Calculated properties

SnAuAg2 (P3m1, No. 156); GGA-PBEsol; density of states within about 0.2 eV of the Fermi level: 0.305 states/eV per atom